{"formula": "Ru3NiAl6", "sg": "Amm2", "xc": "r²SCAN", "lattice constant a [Å]": 4.316, "lattice constant b [Å]": 4.317, "lattice constant c [Å]": 14.30}
{"formula": "T′-La2CuO4", "case": "Br_O (4-fold site), dopant: Br, 5%", "xc": "GGA-PBEsol", "lattice constant a [Å]": 4.024, "lattice constant c [Å]": 12.59, "mean distance from the doped site to its 4 nearest neighbours [Å]": 2.740, "change in volume per atom [%]": 3.942}